The (110) surface of NaPd5Si2 (Immm) was studied in r²SCAN, where its γ_surf equals 1.2 J/m2. Within r²SCAN, tetragonal Ti2PdCu2 (P4/nmm) is found to have an incompressibility of 158 GPa. Bi5V2O12 (C2) was studied in r2SCAN+U, where its average volume per atom equals 14 Å³/atom. A (10-12) slab of trigonal PbMn2O6 (P-31m) was studied in r2SCAN+U, where its γ_surf equals 1.0 J/m2.